{"compound": "manganese monogermanide (MnGe)", "space_group": "P6/mmm, no. 191", "system": "spin-paired calculation", "method": "AM05", "remark": "doubtful: it includes the strain energy of another functional's geometry", "energy relative to the ferromagnetic start [meV per Mn atom]": 125.7}
{"compound": "Ba2MnZn2As2O2", "space_group": "I4/mmm, no. 139", "system": "spin-paired calculation", "method": "LDA", "remark": "doubtful: it includes the strain energy of another functional's geometry", "energy relative to the ferromagnetic start [meV per Mn atom]": 796.6}
{"compound": "ScMn6Al2Ge4", "space_group": "P-6m2, no. 187", "system": "spin-paired calculation", "method": "WC", "remark": "doubtful: it includes the strain energy of another functional's geometry", "energy relative to the ferromagnetic start [meV per Mn atom]": 147.9}
{"compound": "La3MnAlS7", "space_group": "P63", "system": "no spin", "method": "vdW-DF", "remark": "doubtful: it includes the strain energy of another functional's geometry", "energy relative to the ferromagnetic start [meV per Mn atom]": 1206}
{"compound": "KMnBiCl6", "space_group": "P312, no. 149", "system": "spin-paired calculation", "method": "PBEsol", "energy relative to the ferromagnetic start [meV per Mn atom]": 2215}
{"compound": "Mn2Pd3Al", "space_group": "P4mm, no. 99", "system": "spin-paired calculation", "method": "vdW-DF2", "remark": "doubtful: it includes the strain energy of another functional's geometry", "energy relative to the ferromagnetic start [meV per Mn atom]": 1293}
{"compound": "Mn3GeSn2", "space_group": "P6/mmm", "system": "spins alternating (0001) planes", "method": "optB88-vdW", "remark": "doubtful: it includes the strain energy of another functional's geometry", "energy relative to the ferromagnetic start [meV per Mn atom]": 22.61}
{"compound": "Mg2MnWO6", "space_group": "P21/c, no. 14", "system": "spin-paired calculation", "method": "PBEsol+U", "remark": "doubtful: it includes the strain energy of another functional's geometry", "energy relative to the ferromagnetic start [meV per Mn atom]": 3499}
{"compound": "Y3MnAl3SiGe", "space_group": "P-6, no. 174", "system": "AFM stacking of FM (0001) layers", "method": "HSE06", "remark": "doubtful: it includes the strain energy of another functional's geometry", "energy relative to the ferromagnetic start [meV per Mn atom]": -303.9}
{"compound": "NaMnSi2O6", "space_group": "C2/c, no. 15", "system": "AFM stacking of FM (001) layers", "method": "LAK", "remark": "doubtful: it includes the strain energy of another functional's geometry", "energy relative to the ferromagnetic start [meV per Mn atom]": 3.14}
{"compound": "MnSnS4", "space_group": "P2/m, no. 10", "system": "spin-paired calculation", "method": "RPA@PBEsol", "remark": "doubtful: it includes the strain energy of another functional's geometry", "energy relative to the ferromagnetic start [meV per Mn atom]": 1141}
{"compound": "CdMnSSe", "space_group": "Pmm2", "system": "spins alternating (110) planes", "method": "r2SCAN", "remark": "doubtful: it includes the strain energy of another functional's geometry", "energy relative to the ferromagnetic start [meV per Mn atom]": -87.52}